Simulation summary

| crystal | case | theory | remark | isotropic hyperfine constant a_iso for C-13 on the atom carrying the most spin, charge state +2 [MHz] |
|---|---|---|---|---|
| O_C + H near the SiO2/4H-SiC interface on the (11-20) face | 2.5 Å into the 4H-SiC from interface 1 | DFT-HSE06 | one site in one model; this method missed its lab check | 55.2 |